1. homonuclear pair of neutral osmium atoms in isolation, lowest electronic state found, head-on collision, vs. center-of-mass energy: scalar-relativistic r2SCAN (remark: not checked against measurements; lacks spin-orbit coupling, which matters here) internuclear separation at closest approach for E = 1 eV 1.721 angstrom, internuclear separation at closest approach for E = 3 eV 1.676 angstrom, internuclear separation at closest approach for E = 10 eV 1.572 angstrom, internuclear separation at closest approach for E = 30 eV 1.420 angstrom, internuclear separation at closest approach for E = 100 eV 1.207 angstrom
2. two-atom system of uncharged Kr and Zr in free space, lowest electronic state found, head-on collision, vs. center-of-mass energy: scalar-relativistic LDA (remark: not checked against measurements) internuclear separation at closest approach for E = 1 eV 2.248 angstrom, internuclear separation at closest approach for E = 3 eV 2.034 angstrom, internuclear separation at closest approach for E = 10 eV 1.757 angstrom, internuclear separation at closest approach for E = 30 eV 1.476 angstrom, internuclear separation at closest approach for E = 100 eV 1.167 angstrom, internuclear separation at closest approach for E = 300 eV 0.891 angstrom